First-principles data

Pb<sub>3</sub>ZrTi<sub>2</sub>O<sub>9</sub> [P4mm], -1% biaxial strain parallel to (001)
functional: PBE
m<sub>e</sub>*: 0.81 m_e

In<sub>2</sub>Ga<sub>3</sub>AlP<sub>6</sub> [P3m1]
functional: PBEsol
bulk elastic modulus: 77 GPa